NbV3O10 (Pm)
functional: PET-OMAD-S+D3(BJ) (machine-learned potential)
remark: doubtful: the cell and its end members may not have kept one structure
alloy formation enthalpy from the Pmmn parent compounds V2O5 and Nb2O5: 14.74 meV atom⁻¹